First-principles data

Calculations on Au2In4Pd [#166] with DFT (PBEsol) yield an E_f of -0.29 eV per atom.

With mBEEF, we obtain for Cu3In [#187] an E_f of 0.21 eV per atom.

Calculations on BrF3I4 [#44] with r2SCAN+D3(BJ) yield an E_f of -0.79 eV per atom.

Calculations on RuW7 [#12] with HSE06 hybrid DFT yield an E_f of 0.10 eV per atom.

Calculations on Co2CrNi2 [#12] with DFT (PBEsol) (remark: doubtful) yield an E_f of 0.02 eV per atom.

Calculations on BIr2NiSc [#123] with DFT (PBEsol) yield an E_f of -0.63 eV per atom.

Calculations on Mg4ZnCdAs4 [Cm] with DFT (PBEsol) yield an E_f of -0.39 eV per atom.

With DFT (PBEsol), we obtain for Bi2In3P2Tl [#5] an E_f of 0.03 eV per atom.